DFT results

## ordered Ga₀.₂₅Al₀.₇₅As₀.₅P₀.₂₅Sb₀.₂₅ (Pm, no. 6)
LAK results
volume: 24.6 Å³/atom

## La₃Cd₂ (I4/mmm, no. 139)
HSE06 hybrid DFT results
volume: 32.3 Å³/atom